Calculated properties

formula & space group & system & functional & remark & result & measured \\
\hline
ZrTiGe$_2$ & Pmn2$_1$ & - & DFT (r2SCAN) & - & density of electronic states g(E) within roughly 0.2 eV on either side of the Fermi level 0.268 states/eV per atom & - \\
Mo$_4$S$_7$Se & P3m1 & -1.5% biaxial strain in the (0001) plane & GFN1-xTB (tight binding) & doubtful: it relaxed to a cell whose proportions differ from the given one's by over 8% & mean atomic volume 17.7 A^3/atom & - \\
Mg$_3$CdZn$_2$O$_6$ & P3m1 & - & HSE06@PBE & - & calculated energy band gap 3.25 eV & - \\
BeAl$_2$P$_2$S & P$\bar{6}$m2 & on the lattice of BeSc2P2S & rSCAN & - & CBM effective mass 0.45 mₑ & - \\
Ga$_5$AlN$_6$ & Cm & -2.4% uniaxial strain along [010] & DFT-LDA & - & hole eff. mass (directional harmonic avg.) 0.480 mₑ & - \\
hexagonal ZnS & - & started as wurtzite & PET-OMAD-S (machine-learned potential) & - & E$_{form}$ -0.83 eV per atom & ZnS (sphalerite, F-43m): formation enthalpy -206 kJ/mol (298 K) \\
SiO$_2$ & P1 & - & PBE+D3(BJ) & - & E$_{form}$ -2.69 eV per atom & SiO2 (alpha, P3121): formation enthalpy -910.94 kJ/mol (298 K) \\
Na$_6$Se$_2$O$_8$FCl & Fm$\bar{3}$m & - & SevenNet-l3i5 (machine-learned potential) & - & Hill shear modulus 20.11 GPa; E$_{Hill}$ 51.17 GPa; single-crystal elastic constant C11 60.76 GPa; single-crystal elastic constant C12 25.79 GPa; single-crystal elastic constant C44 22.08 GPa; ν$_{VRH}$ 0.272 & - \\
CuRhAl$_2$ & P4/mmm & - & PET-OMat-S (machine-learned potential) & - & Hill shear modulus 49.86 GPa; E$_{Hill}$ 134.7 GPa; single-crystal elastic constant C11 247.1 GPa; single-crystal elastic constant C12 66.73 GPa; single-crystal elastic constant C13 138.1 GPa; single-crystal elastic constant C33 171.2 GPa & - \\
AlB3N4 & P-6m2 & at 4 GPa & GW (G0W0 from PBEsol) & - & calculated E$_g$^dir 3.843 eV & - \\
Ir$_2$Sb & Fm$\bar{3}$m & - & DFT (PBE) & - & bulk modulus K 205 GPa & - \\
Ge$_3$SiC$_2$ & P3m1 & - & GFN1-xTB (tight binding) & without LO-TO splitting & ω$_{max}$(Γ) 976 cm^-1 & - \\
ZrTi$_2$VSi$_4$ & Pmm2 & - & DFT (PBEsol) & - & E$_{form}$ -0.53 eV per atom & - \\
LaAlH$_6$ & R$\bar{3}$m & +1% biaxial strain in the (0001) plane, other dimensions held & DFT (PBEsol) & - & mean NN distance 1.825 angstrom; minimum first-shell coordination distance d$_{min}$ of La 2.413 angstrom; maximum distance from La to its first-shell neighbors 2.417 angstrom & - \\
InGa$_2$P$_3$ & R3 & - & revTPSS & doubtful: it includes the strain energy of another functional's geometry & E$_{form}$ -0.27 eV per atom & - \\
MnFeCoNi9 & Amm2 & - & DFT (PBEsol) & - & E$_{form}$ -0.05 eV per atom & - \\
AgAlSSe & R3m & - & DFT (PBEsol) & - & lowest optical phonon frequency at Γ (imaginary shown as negative) 41.64 cm^-1 & - \\
WMo$_3$ & P2/m & +1.5% biaxial strain in the (001) plane, other dimensions held & DFT (PBEsol) & - & density of electronic states g(E) within roughly 0.2 eV on either side of the Fermi level 0.589 states/eV per atom; E$_{strain}$ 13.39 meV per atom; average of the two in-plane principal stresses (tension taken as positive) 9.280 GPa & - \\
Ta$_3$VO$_{10}$ & Pm & at 4 GPa & MACE-MPA-0+D3(BJ) (machine-learned potential) & - & mean atomic volume 11.8 A^3/atom & - \\
CdSn$_5$Se$_6$ & Cmm2 & +1% uniaxial strain along [010] & rVV10 & - & density of electronic states g(E) within roughly 0.4 eV on either side of the Fermi level 0.179 states/eV per atom; E$_{strain}$ 0.386 meV per atom; uniaxial stress σ (positive in tension) 0.460 GPa & - \\
Sn$_3$GeO$_4$ & P2$_1$ & -1% biaxial strain in the (010) plane & DFT (r2SCAN) & - & CBM effective mass 0.36 mₑ & - \\
wurtzite ZnO & P63mc & +1.5% uniaxial strain along [11-20] & DFT (PBEsol) & - & E$_{strain}$ 0.910 meV per atom; uniaxial stress σ (positive in tension) 1.712 GPa & - \\
NaSbSeTe & R3m & - & DFT (PBE) & - & mean atomic volume 29.3 A^3/atom & - \\
SnCl$_4$ & P2/c & - & PBE+D3(BJ) & doubtful & hole eff. mass (directional harmonic avg.) 2.012 mₑ & - \\